First-principles data

* monoclinic Cr1 F2 in P21/c, no. 14, at 300 K: r²SCAN+U median free path ℓ of the phonons that carry heat 7.3 nm, median group speed of heat-conducting phonon modes 2.6 km/s, median lifetime of the phonons responsible for heat conduction 2.7 ps